G0W0 with spin-orbit coupling run on CsLi2P in Pmmn finished: calculated bandgap = 2.06 eV
r²SCANh run on Mg15PbC8 in F-43m, no. 216 finished: calculated bandgap = 0.00 eV